| Formula | Symmetry | Case | Functional | Remark | Result |
|---|---|---|---|---|---|
| In2AlGaO6 | R3 | neutral Ga on the In site (site 1 of 2), cell size N_atoms = 40 | HSE06@PBE | - | calculated largest eigenvalue gap in the neighborhood of the Fermi level 3.294 eV; calculated highest occupied to lowest unoccupied eigenvalue gap 3.294 eV |
| Sn3Si2CGe4 | Imm2 | (100) surface, 4.0 Å film | DFT-r2SCAN | doubtful: it includes the strain energy of another functional's geometry | surface energy 0.64 J m⁻² |